Formula & Space group & Theory & Result \\
\hline
Zr4BiSbAs2 & P-6m2 & r2SCAN & mean atomic volume 22.8 Å^3/atom \\
CaAg6Ga4 & P-6m2 & r2SCAN & width of the hyperbolic region 0.00 eV; average interband ε₂ between 800 and 2500 nm 50 \\
LaCo2Ga9 & P6/mmm & r2SCAN & bulk modulus 97 GPa \\
SrBi2Cu2O4Te2 & I4/mmm & r2SCAN+rVV10 & principal component of the electric field gradient at the strontium site -8.59 ×10²¹ V/m²; quadrupole asymmetry parameter for strontium 0.00; absolute value of eQV_zz/h at the strontium nucleus 63.3 MHz; highest NQR transition frequency for Sr 10.6 MHz; principal component of the electric field gradient at the bismuth site -26.3 ×10²¹ V/m²; quadrupole asymmetry parameter for bismuth 0.00 \\